| Crystal | Symmetry | Functional | ε<sub>elec</sub> from r2SCAN |
|---|---|---|---|
| Hg<sub>4</sub>Ga<sub>2</sub>Te<sub>6</sub>IBr | Cm | r2SCAN | 8.92 |
| AlB<sub>4</sub>P<sub>4</sub>N | R3m | r2SCAN | 7.91 |
| Ti(SeO3)2 | P21/c | r2SCAN | 4.39 |
| Ga2TeSe | R3m | r2SCAN | 7.96 |